## SrClBr (R3̄m), -0.5% (112̄0) biaxial strain
PBEsol results
volume: 29.9 Å³/atom

## Sc₃Zn₂Ga (P3̄m1), -0.8% (0001) biaxial strain
HSE06 results
volume: 18.5 Å³/atom

## RbMgAsBr₃Cl₃ (P1)
PET-OMat-S (machine-learned potential) results
volume: 33.5 Å³/atom

## Rb₂NaTlI₄ (P2/m)
HSE06 results
volume: 45.5 Å³/atom